First-principles data

Mo(110) (clean surface), surface Mo atom (bonded to 10 Mo, and to 2 C of the adsorbate; 0.1 Å above the adsorbate-free surface's top heavy atom) beside reacted hexafluorobutadiene (split into C4F4 (on Mo) and 2 × F (on Mo)), coverage 0.89 per nm² by r2SCAN+rVV10 (remark: other products may be lower) -> minimum bond distance r_min(Mo–Mo) 2.68 Å, maximum bond distance r_max(Mo–Mo) 3.15 Å, distance from Mo to the nearest C atom of the adsorbate 2.16 Å, max. Mo-C bond length (substrate-adsorbate) 2.53 Å